{"compound": "GaAlNP", "space_group": "R3m", "method": "PBEsol+D3(BJ)", "lowest zone-center optical phonon frequency (negative if imaginary) [cm^-1]": 112.0}
{"compound": "hcp Pd", "system": "-2% isotropic strain within the (10-10) plane", "method": "EAM (force field)", "lowest zone-center optical phonon frequency (negative if imaginary) [cm^-1]": 87.83}